1. tetragonal ordered KI0.25Cl0.25Br0.5 in I-4, No. 82: WC electron effective mass 0.49 m_e
2. tetragonal thallium zinc fluoride (Tl2ZnF4) in I4/mmm, No. 139: DFT (PBEsol) calculated band gap 3.43 eV